With HSE06, we obtain for a gallium–niobium defect pair (Ga_Sn–Nb_Sn) in rutile stannic oxide [P4₂/mnm, No. 136] (in its lowest form at each charge) (remark: not checked against measurements) a (0/+1) CTL above the VBM of 0.34 eV, a linear pressure coefficient of ε(+1/0) − E_VBM of -9 meV/GPa and a linear pressure coefficient of E_CBM − ε(+1/0) of 65 meV/GPa.
With G₀W₀@r2SCAN + r2SCAN+rVV10 relaxation energies, we obtain for a hydrogen-for-selenium substitution in ordered Mg₀.₅Zn₀.₅Se [P4̄m2, No. 115] (an ordered alloy) (remark: the host's gap may be too narrow; not converged with the cell's size; not checked against measurements) a (−1/+1) CTL above the VBM of 2.84 eV.
Calculations on an iridium-for-germanium substitution in rutile germania (net spin 1 μB at charge 0 and 0 μB at charge -1) with DD-r2SCAN yield a (−1/0) CTL above the VBM of 3.34 eV and a (−1/0) CTL below the CBM of 1.66 eV.
Calculations on a nitrogen–vacancy defect pair (N_C–V_C) in 4H-silicon carbide [P6₃mc, No. 186] (on the hexagonal site of C and the quasi-cubic site of C, net spin 0 μB at charge +3 and 1 μB at charge +2, in a metastable form at charge +2) with HSE06 (remark: the pair isn't bound at some charges) yield a (+2/+3) CTL above the VBM of 1.17 eV and a (+2/+3) CTL below the CBM of 1.97 eV.
Calculations on a lead-for-gallium substitution in ordered Ga₀.₂₅Al₀.₇₅P [P4̄3m, No. 215] (an ordered alloy) with DD-RSH-CAM (remark: spin-orbit coupling matters here, and is left out; this method missed its lab check) yield a (0/+1) CTL above the VBM of 1.92 eV, a (0/+1) CTL below the CBM of 0.54 eV, a (−1/0) CTL above the VBM of 2.27 eV and a (−1/0) CTL below the CBM of 0.19 eV.
With r2SCAN with HSE06 band edges, we obtain for a magnesium-for-silicon substitution in zircon-type ZrSiO₄ (remark: the host's gap may be too narrow; the carriers probably lie mostly on the host's atoms) a (+1/+2) CTL above the VBM of 1.07 eV and a (+1/+2) CTL below the CBM of 5.38 eV.
With r2SCAN+rVV10 on r2SCAN geometries, we obtain for amorphous La₂O₃ with one added Au atom (mean over cells' lowest sites) (remark: not checked against measurements; a learned potential made the glass; a charge between them is left out, as it didn't stay on the guest) a (+1/+3) CTL above the VBM of 0.57 eV.
Calculations on an arsenic–carbon defect pair (As_Si–C_O) in α-quartz silicon dioxide (net spin 1 μB at charge 0 and 0 μB at charge -1) with HSE06 (remark: it has rearranged away from the named sites) yield a (−1/0) CTL above the VBM of 5.26 eV and a (−1/0) CTL below the CBM of 2.57 eV.
With HSE06, we obtain for a gold-for-boron substitution in Al₇BN₈ [Cm, No. 8] (an ordered alloy) (remark: spin-orbit coupling matters here, and is left out; less sure for a partly filled d or f shell; a lower state may be missing; the host's gap may be too narrow) a (0/+1) CTL above the VBM of 0.73 eV, a (0/+1) CTL below the CBM of 4.32 eV, a (−1/0) CTL above the VBM of 1.49 eV and a (−1/0) CTL below the CBM of 3.56 eV.
With HISS, we obtain for a palladium-for-gallium substitution in CuAu-I ordered In₀.₅Ga₀.₅As (net spin 1 μB at charge 0 and 0 μB at charge -1) (remark: this method missed its lab check) a (−1/0) CTL above the VBM of 0.44 eV and a (−1/0) CTL below the CBM of 0.51 eV.
Calculations on a lutetium–lutetium defect pair (Lu_Hf–Lu_Hf) in m-hafnia (net spin 1 μB at charge -1 and 0 μB at charge -2, in a metastable form at charge -1) with HSE06 (remark: one charge is never the lowest (negative U); the pair isn't bound at some charges) yield a (−2/−1) CTL above the VBM of 0.69 eV and a (−2/−1) CTL below the CBM of 5.03 eV.
Calculations on a rhenium-for-aluminum substitution in ordered Ga₀.₇₅Al₀.₂₅P [P4̄3m, No. 215] (an ordered alloy) with HSE06 (remark: spin-orbit coupling matters here, and is left out; less sure for a partly filled d or f shell; a charge may not be stable) yield a (+1/+2) CTL above the VBM of 0.05 eV and a (+1/+2) CTL below the CBM of 2.23 eV.
With DD-PBE0 on r2SCAN geometries, we obtain for a-SiOₓ with x = 1.75 and one extra Ni atom (mean over cells' lowest sites) (remark: not checked against measurements; the glass is a bond-switching model) a (+1/+2) CTL above the VBM of 2.13 eV, a (0/+1) CTL above the VBM of 4.88 eV and a (−1/0) CTL above the VBM of 5.59 eV.
With HSE06, we obtain for a magnesium–zirconium defect pair (Mg_Al–Zr_Al) in α-aluminum oxide [R3̄c, No. 167] (in its lowest form at each charge) (remark: not checked against measurements) a (−1/0) CTL above the VBM of 6.58 eV, a linear pressure coefficient of ε(0/-1) − E_VBM of 15 meV/GPa and a linear pressure coefficient of E_CBM − ε(0/-1) of 36 meV/GPa.
Calculations on the oxygen vacancy in cubic scandia [Ia3̄, No. 206] (net spin 0 μB at charge +2 and 1 μB at charge +1) with r²SCAN (remark: this method missed its lab check) yield a (+1/+2) CTL above the VBM of 2.65 eV and a (+1/+2) CTL below the CBM of 1.78 eV.
Calculations on interstitial Si in diamond cubic Si [Fd-3m] (net spin 1 μB at charge +1 and 0 μB at charge 0, in a metastable form at charge 0) with HISS (remark: one charge is never the lowest (negative U); this method missed its lab check) yield a (0/+1) CTL above the VBM of 0.93 eV and a (0/+1) CTL below the CBM of 0.49 eV.
Calculations on an adatom of Pt on free-standing monolayer GaSe with HSE06 (remark: the same atoms are lower as another defect; such values missed their lab check) yield a (−1/0) CTL above the VBM of 2.52 eV, a (−1/0) CTL below the CBM of 0.33 eV, a (0/-1) charge transition level relative to the vacuum level of -3.79 eV, a (−2/−1) CTL above the VBM of 2.92 eV, a (−2/−1) CTL below the CBM of -0.08 eV and a (-1/-2) charge transition level relative to the vacuum level of -3.39 eV.
With DD-PBE0 on r2SCAN geometries, we obtain for an extra Ru atom in amorphous TiSi2O6 (mean over cells' lowest sites) (remark: not checked against measurements; a learned potential made the glass) a (+2/+3) CTL above the VBM of 2.70 eV and a (−1/0) CTL above the VBM of 5.82 eV.
Calculations on Li on Ce's site in ceria (CeO2) [Fm-3m] with r2SCAN with HSE06 band edges (remark: r2SCAN misplaces the host's 4f levels; the host's gap may be too narrow; the carriers probably lie mostly on the host's atoms) yield a (0/+1) CTL above the VBM of 0.86 eV, a (0/+1) CTL below the CBM of 2.77 eV, a (−3/0) CTL above the VBM of 1.52 eV and a (−3/0) CTL below the CBM of 2.11 eV.
With DD-RSH-CAM, we obtain for a bismuth-for-titanium substitution in rhombohedral BTO (remark: spin-orbit coupling matters here, and is left out; this method missed its lab check) a (−1/+1) CTL above the VBM of 2.64 eV and a (−1/+1) CTL below the CBM of 2.55 eV.
Calculations on an antimony-for-aluminum substitution in ordered In₀.₂₅Al₀.₇₅P [P4̄3m, No. 215] (an ordered alloy) with G₀W₀@r2SCAN + r2SCAN relaxation energies (remark: a charge may not be stable; the host's gap may be too narrow; not converged with the cell's size; not checked against measurements) yield a (−1/0) CTL above the VBM of 2.55 eV.
Calculations on a copper-for-zirconium substitution in m-zirconium dioxide (net spin 1 μB at charge 0 and 0 μB at charge -1) with HSE06 (remark: the spin is unsure) yield a (−1/0) CTL above the VBM of 1.08 eV and a (−1/0) CTL below the CBM of 4.21 eV.
With DD-r2SCAN, we obtain for a lithium–lithium defect pair (Li_Zn–Li_Zn) in wurtzite zinc(II) oxide [P6₃mc, No. 186] (in its lowest form at each charge) (remark: not checked against measurements) a (−1/0) CTL above the VBM of 0.74 eV, a linear pressure coefficient of ε(0/-1) − E_VBM of -32 meV/GPa and a linear pressure coefficient of E_CBM − ε(0/-1) of 47 meV/GPa.
Calculations on an antimony-for-yttrium substitution in cubic yttria [Ia3̄, No. 206] (on the Y site with 6 O neighbours at a mean 2.28 Å, net spin 1 μB at charge -3 and 0 μB at charge -4) with DD-r2SCAN (remark: it has rearranged away from the named sites; one charge is never the lowest (negative U); the same atoms are lower as another defect) yield a (−4/−3) CTL above the VBM of 5.80 eV and a (−4/−3) CTL below the CBM of 1.02 eV.